Ga3Ir2Sr (space group Cmcm, no. 63) by r²SCAN → volume 19 Å³ per atom
AgO8S2Zn (space group C2/m, no. 12) by r²SCAN → field gradient Vzz (S) -0.30 ×10²¹ V/m², field gradient's asymmetry (S) 0.12, quadrupole coupling size (S) 0.501 MHz, highest NQR line (S) 0.251 MHz
MgCuIn (space group Pnma) by r²SCAN → plasma frequency 5.70 eV, rms Fermi velocity 8.83 ×10⁵ m/s, resistivity times mean free path 14.1 ×10⁻¹⁶ Ω m², lowest plasma frequency 5.30 eV, highest plasma frequency 5.93 eV, resistivity times mean free path along best axis 12.5 ×10⁻¹⁶ Ω m²
C6H15NO4 (space group C2, no. 5) by r2SCAN+rVV10 → field gradient Vzz (N) 2.12 ×10²¹ V/m², field gradient's asymmetry (N) 0.20, quadrupole coupling size (N) 1.05 MHz, highest NQR line (N) 0.838 MHz
Sc5HfCo6 (space group Cmmm) by r²SCAN → nearest neighbours (Hf–Co) 2.69 Å, nearest neighbours (Sc–Co) 2.70 Å
Na3MnTi2S6 (space group P-1) by r²SCAN → electron mass (at 9° from [1−10]) 0.97 m_e, electron mass (at 15° from [11−1]) 2.5 m_e, electron mass (at 14° from [111]) 8.3 m_e
La2NiRh (space group Fm-3m, no. 225) by r²SCAN → interband ε2 (3 eV) 15, interband ε2 (5 eV) 8.6
Pd2RhSc3Sn3 (space group P-62m, no. 189) by r²SCAN → plasma frequency 2.83 eV, rms Fermi velocity 4.54 ×10⁵ m/s, resistivity times mean free path 29.0 ×10⁻¹⁶ Ω m², lowest plasma frequency 0.82 eV, highest plasma frequency 4.75 eV, resistivity times mean free path along best axis 10.6 ×10⁻¹⁶ Ω m²
Cd2TeS (space group I-42d) by r2SCAN+rVV10 → shear modulus 14.9 GPa, Young's modulus 40.8 GPa, Poisson ratio 0.37, density 5.42 g/cm³, hydrostatic bulk modulus 51.7 GPa, universal anisotropy index 1.2
NaTcF6 (space group R-3) by HSE → calculated band gap 2.0 eV
Br4Cs2Ra (space group I-42d, no. 122) by r2SCAN+rVV10 → distance to the next valence band 0.00 eV
C16H11Cl2NOS (space group P-1, no. 2) by r2SCAN+rVV10 shifted to the HSE06 gap → refractive index at 589 nm (at 32° from c) 1.74, refractive index at 589 nm (at 29° from b) 1.95, refractive index at 589 nm (at 32° from a) 2.03
BaC8 (space group P6/mmm, no. 191) by r²SCAN → states at the Fermi level 0.21 per eV per atom
GePt2SiTi2 (space group Pm, no. 6) by HSE → calculated least direct gap 1.66 eV, calculated band gap with spin-orbit coupling 1.53 eV, calculated least direct gap with spin-orbit coupling 1.55 eV
ZrTaMn4 (space group R3m) by r²SCAN → states at the Fermi level 0.63 per eV per atom
LaMg2Sn2 (space group P4/mmm, no. 123) by r²SCAN → absorption of a small sphere in water (400 to 700 nm) 16 μm²/μm³, absorption of a small sphere in water (700 to 1350 nm) 5.4 μm²/μm³
Cs2RbCrO4 (space group C2) by r2SCAN+U → volume 23 Å³ per atom
MnO7TeV2 (space group P-1, no. 2) by r2SCAN+U → site moments (Mn) 4.11 μB
Cs3I9Sn2 (space group P-3m1, no. 164) by r2SCAN+rVV10 → sunlight absorbed by an opaque piece 82 %, daylight through a 10 nm film 88 %, width of hyperbolic range 0.21 eV, mean interband ε2 from 800 to 2500 nm 3.9
ScIn2VO6 (space group R3) by r2SCAN+U → quadrupole coupling size (V) 10.7 MHz, highest NQR line (V) 2.29 MHz
Nb5Ta4Ti2 (space group P-1, no. 2) by r²SCAN → states at the Fermi level per eV per atom of its element (Ti 3d) 1.53, states at the Fermi level per eV per atom of its element (Ta 5d) 1.07, states at the Fermi level per eV per atom of its element (Nb 4d) 1.05
K4MnRu4(CO3)8·8H2O (space group P-1, no. 2) by r2SCAN+U+rVV10 → calculated band gap 0.9 eV
FeSi3Tm3 (space group C2/m, no. 12) by r²SCAN → plasma frequency 1.33 eV, rms Fermi velocity 1.68 ×10⁵ m/s, resistivity times mean free path 51.0 ×10⁻¹⁶ Ω m², lowest plasma frequency 1.11 eV, highest plasma frequency 1.51 eV, resistivity times mean free path along best axis 40.5 ×10⁻¹⁶ Ω m²
GaIrLa (space group P-62m, no. 189) by r²SCAN → states at the Fermi level 0.87 per eV per atom
FeO6SnSr2 (space group P4/mmm, no. 123) by r2SCAN+U → field gradient Vzz (Sn) 8.27 ×10²¹ V/m², field gradient's asymmetry (Sn) 0.00
Cl3FrTl (space group Fm-3m, no. 225) by r2SCAN+rVV10 → electrons per atom (filled shells, Tl 6s) 1.5, band centre from the valence band top (filled shells, Tl 6s) -4.54 eV, electrons per atom (filled shells, Tl 6p) 1.1, electrons per atom (filled shells, Cl 3p) 5.5, band centre from the valence band top (filled shells, Cl 3p) -2.37 eV
H5NNa2 (space group Cm, no. 8) by r2SCAN+rVV10 → mean electron mass 1.20 electron masses
Fe2MnRu (space group I4/mmm, no. 139) by r²SCAN → site moments (Mn) -3.52 μB, site moments (Fe) 2.92 μB, site moments (Ru) 0.46 μB
AgCN (space group R3m, no. 160) by r2SCAN+rVV10 → field gradient Vzz (Ag) -28.4 ×10²¹ V/m², field gradient's asymmetry (Ag) 0.00, field gradient Vzz (C) -6.13 ×10²¹ V/m², field gradient's asymmetry (C) 0.00, field gradient Vzz (N) -5.38 ×10²¹ V/m², field gradient's asymmetry (N) 0.00
Y6RuIr5 (space group Immm) by r²SCAN → wavelength (dip in reflectance) 440 nm, reflectance (dip in reflectance) 31 %
C11H12N2OS (space group P-1) by r2SCAN+rVV10 → mean Bader charge (C) 0.24 e, mean Bader charge (H) 0.07 e, mean Bader charge (O) -1.22 e, mean Bader charge (N) -1.31 e, mean Bader charge (S) 0.35 e
CuPd6W (space group P4/mmm, no. 123) by r²SCAN → volume 14 Å³ per atom